Q: What does TASK give for interstitial H near the interface of SiO2 on Si(110) (1.5 Å into the Si from interface 1, bonded to 2 Si at charge +1, bonded to 1 Si at charge -1) (remark: one site in one model; one charge is only metastable; the same calculation in HSE06 missed its lab check)?
A: The Et − Ev (+1/0), Si is 1.16 eV.